Computed values

HSE06 + SOC predicts that the interface of InₓAl₁₋ₓAs (x = 0.0625) with ZnSe, (110) orientation, at the in-plane lattice constant of GaAs has a VBO (first layer − the second layer) of 0.595 eV, a calculated band gap E_g of the first layer of 1.90 eV and a calculated band gap E_g of the second layer of 2.32 eV.
r2SCAN+rVV10 gives VB₂(101̄2) (P6/mmm) grown on BaS₃(001) (P4̄2₁m) (remark: this method failed a lab check: work of separation) an ideal work of separation of 3.24 J/m².